{"formula": "Hf5Te4", "sg": "I4/m", "xc": "DFT-HSE06", "computed Eg [eV]": 0.0}